First-principles data

Formula  Symmetry  Theory  Remark  Magnetic moment per atom [μB per atom]
Fe4PdAl5  P4/mmm, tetragonal  MVS  -  0.8
NiGeF4  Pmn2_1, orthorhombic  HSE06 hybrid DFT  -  0.3
UMn4Al8  I4/mmm  DFT (PBEsol)  doubtful  0.4
Ca2RuBiO6  C2/m, monoclinic  MS-PBEl  -  0.3